Computed values

cubic Dy2O3 (space group Ia-3), substitutional Ge on the Dy site, substitutional site 8a, coordination number 6 with O ligands, mean bond length at the site 2.28 Å / G0W0 from r2SCAN + r2SCAN relaxation energies (remark: the host's gap may be too narrow; not converged with the cell's size; not checked against measurements; 4f levels left out) / E(+/−) - E$_{VBM}$ 3.78 eV
interstitial metal atom, Sr, in organosilicate low-k dielectric (SiCOH) with [CH3]/[Si] = 2/3, most stable site in each amorphous cell, cell-averaged / r2SCAN+rVV10 on r2SCAN geometries (remark: not checked against measurements; the glass is a bond-switching model) / E(2+/0) - E$_{VBM}$ 3.81 eV
InGaZnO4 (space group P2/m), Hf on In's site next to a vacancy of O, with its cations ordered, on the In site with 6 O neighbours at a mean 2.19 Å and the O site with 3 In + 1 Zn neighbours at a mean 2.12 Å, net spin 1 μB at charge +2 and 0 μB at charge +1, in a metastable form at charge +2 / DD-r2SCAN (remark: one charge is never the lowest (negative U); the pair isn't bound at some charges) / E(2+/+) - E$_{VBM}$ 2.89 eV / E$_{CBM}$ - E(2+/+) 1.19 eV
zincblende Ge$_{0.5}$Si$_{0.5}$ (space group F$\bar{4}$3m, #216), Cd substituting for Ge (Cd$_{Ge}$) / r2SCAN with HSE06 band edges (remark: a charge may not be stable) / E(0/−) - E$_{VBM}$ 0.41 eV / E$_{CBM}$ - E(0/−) 0.69 eV / E(−/2−) - E$_{VBM}$ 0.80 eV / E$_{CBM}$ - E(−/2−) 0.30 eV
substitutional point defect As_N in an unsupported h-BN monolayer / DFT-HSE06 (remark: such values missed their lab check) / E(+/0) - E$_{VBM}$ -0.61 eV / (+1/0) charge transition level relative to the vacuum level -7.18 eV / E(0/−) - E$_{VBM}$ 5.83 eV / (0/-1) charge transition level relative to the vacuum level -0.74 eV
Cd atom inserted into amorphous Al$_2$O$_3$, most stable site in each amorphous cell, cell-averaged / DD-PBE0 on r2SCAN geometries (remark: not checked against measurements; a learned potential made the glass) / E(2+/0) - E$_{VBM}$ 4.68 eV
hafnium dioxide (space group Pca2$_1$, #29), interstitial As atom (As$_{i}$) / r2SCAN with HSE06 band edges (remark: a lower state may be missing; the host's gap may be too narrow) / E(+/−) - E$_{VBM}$ 3.62 eV / E$_{CBM}$ - E(+/−) 2.47 eV
magnesia (space group Fm$\bar{3}$m, #225), interstitial Au atom (Au$_{i}$) / DFT-HSE06 (remark: a lower state may be missing; spin-orbit coupling matters here, and is left out; less sure for a partly filled d or f shell; a charge may not be stable; the host's gap may be too narrow; this method missed its lab check) / E(3+/2+) - E$_{VBM}$ 0.92 eV / E$_{CBM}$ - E(3+/2+) 5.62 eV / E(2+/+) - E$_{VBM}$ 0.94 eV / E$_{CBM}$ - E(2+/+) 5.60 eV / E(+/0) - E$_{VBM}$ 5.22 eV / E$_{CBM}$ - E(+/0) 1.32 eV